When a two-dimensional crystal of BiSbTe₃ is calculated with PBE+D3(BJ), the EA is 4.23 eV.

We ran rev-vdW-DF2 on a two-dimensional crystal of molybdenum sulfide MoS₂ (double layer, interlayer rotation 180°, S–S eclipsed across the interface) and found that its EA is 4.39 eV.

We ran optB86b-vdW on a two-dimensional crystal of hafnium selenide HfSe₂ (double layer, interlayer rotation 180°, Se–Se eclipsed across the interface) and found that its EA is 5.67 eV.

We ran RPBE+D3 on a two-dimensional crystal of bismuth telluride Bi₂Te₃ (two monolayers in the same orientation, tellurium above bismuth) and found that its EA is 4.33 eV.

When a two-dimensional crystal of manganese bismuth telluride MnBi₂Te₄ (bilayer, 0° twist, Te atop Te) is calculated with vdW-DF-cx, the EA is 3.89 eV.

When a two-dimensional crystal of tungsten telluride WTe₂ (bilayer, parallel stacking, Te above a hollow site) is calculated with rev-vdW-DF2 (remark: doubtful), the EA is 3.85 eV.

When a sheet of InSbSeTe2 (two layers, turned 180°, Te over Se) is calculated with PBE+D3(BJ) (remark: doubtful), the EA is 5.17 eV.

When a two-dimensional crystal of ScSbSe₂Te is calculated with DFT (r2SCAN) (remark: doubtful), the EA is 3.93 eV.

When a sheet of Bi2Te2S (two layers, turned 180°, Te over Te) is calculated with HSE06@PBE, the EA is 4.33 eV.

When a two-dimensional crystal of Bi₂SeTe₂ (bilayer, 180° twist, Te on top of Se) is calculated with HSEsol (remark: doubtful), the EA is 5.28 eV.

When a two-dimensional crystal of GeBrI (bilayer, 180° twist, I on top of Br) is calculated with rev-vdW-DF2 (remark: doubtful), the EA is 4.71 eV.

When a sheet of WS2 (two layers, parallel, S over S) is calculated with HSE06@PBE, the EA is 3.52 eV.

We ran r2SCAN+rVV10 on a two-dimensional crystal of molybdenum telluride MoTe₂ (bilayer, 180° twist, Te on top of Mo) and found that its EA is 3.92 eV.

We ran PBE+D3(BJ) on a sheet of PtS2 (two layers, parallel, S over a deeper S) and found that its EA is 4.71 eV.

We ran DFT (r2SCAN) on a two-dimensional crystal of thallium oxide Tl₂O (two monolayers in the same orientation, thallium above oxygen) and found that its EA is 3.88 eV.

We ran PBE+D2 on a two-dimensional crystal of BN (bilayer, 180° twist, N on top of B) and found that its EA is 1.46 eV.